DFT results

[r²SCAN] ordered SrCu2As0.5P1.5 [P-4m2]: shear modulus = 44.3 GPa, Young's modulus = 114 GPa, Poisson ratio = 0.29, density = 5.76 g/cm³, hydrostatic bulk modulus = 91.0 GPa, universal anisotropy index = 0.45
[r²SCAN] Zr3NiSi2 [Pnma]: colour CIELAB (L*) = 75, colour CIELAB (a*) = 3, colour CIELAB (b*) = 3, colour CIELAB (C*) = 4
[r²SCAN] Mg8CoSn2 [C2/m]: states at Fermi level with spin-orbit coupling = 0.39 per eV per atom
[r²SCAN] Ti3Nb2Ge3 [P63/mcm]: resistivity times mean free path along worst axis = 28.5 ×10⁻¹⁶ Ω m²